Computed values

Fm-3m Cu(100) on Pm-3m LaAlO3(100); r²SCAN+rVV10 (remark: this method failed a lab check: work of separation); work of separation 1.32 J/m²
Cmcm HfSi2(021) on Pm-3m LaZn(110); r²SCAN+rVV10; work of separation 2.59 J/m²; shortest interatomic distance across the interface 2.44 Å; contact potential difference 1.68 eV
Ir(111) bonded to K-terminated KMgF$_{3}$(001) (cubic perovskite type); r²SCAN+rVV10 (remark: this method failed a lab check: a work of adhesion's change between two substrates); work of separation 0.370 J/m²; W$_{ad}$ (capped at 2γ_metal) 0.369 J/m²; wetting angle θ 151 deg
R-3m As(0001) on F-43m InP(110); r²SCAN+rVV10 (remark: this method failed a lab check: work of separation); work of separation 0.306 J/m²
pyroxene-type BiGaO$_{3}$(001)/monoclinic AlNbO$_{4}$(20-1) junction; r²SCAN+rVV10; work of separation 0.817 J/m²; shortest interatomic distance across the interface 1.95 Å; interface dipole potential 0.150 eV
Fm-3m PaN(100) on Fm-3m TiC(100); r²SCAN+rVV10; work of separation 2.29 J/m²; shortest interatomic distance across the interface 2.46 Å; contact potential difference -1.69 eV
tetragonal Sn(101)/hexagonal K$_{3}$As(0001) junction, coincidence cell 2; r²SCAN+rVV10 (remark: this method failed a lab check: work of separation); work of separation 0.856 J/m²
zircon-type NbBO$_{4}$(110)/tetragonal MgAs$_{4}$(101) junction; r²SCAN+rVV10; work of separation 0.577 J/m²; shortest interatomic distance across the interface 1.96 Å; interface dipole potential 0.885 eV
Fm-3m Pt(111) on P63/mmc Be(10-10), fit 4; r²SCAN+rVV10; work of separation 4.79 J/m²; shortest interatomic distance across the interface 2.13 Å; contact potential difference 1.31 eV
F-43m CdTe(110) on I4/m Ba2CaWO6(112); r²SCAN+rVV10; work of separation 0.696 J/m²; shortest interatomic distance across the interface 2.17 Å; interface dipole potential 0.943 eV
tetragonal SnO(001)/cubic PtP$_{2}$(100) junction; r²SCAN+rVV10; work of separation 0.841 J/m²; shortest interatomic distance across the interface 2.57 Å; interface dipole potential -1.23 eV
cubic GaP(110)/orthorhombic Sc$_{2}$S$_{3}$(001) junction; r²SCAN+rVV10; work of separation 1.24 J/m²; shortest interatomic distance across the interface 2.36 Å; interface dipole potential 0.645 eV